Simulation summary

GGA-PBE gives the (11-20) surface plane of AgHF2 in #166 (7.4 Å film) a calculated direct gap E_g,dir of 1.904 eV.

GGA-PBE gives the (111) surface plane of VIr3 in #221 (11.0 Å film) a mean density of states in a window of roughly ±0.2 eV centred on E_F of 0.830 states/eV per atom.